1. orthorhombic Pb3Ge5 (lead germanide) (Pmm2, orthorhombic): HSEsol calculated bandgap 0.00 eV
2. rhombohedral La2TiInO6 (lanthanum titanium indium oxide) (R-3, rhombohedral): HSE calculated bandgap 2.37 eV
3. Ta2Li (P21/m): MS-PBEl calculated bandgap 0.00 eV
4. Cd5STe2Se2 (P1): HISS calculated bandgap 1.88 eV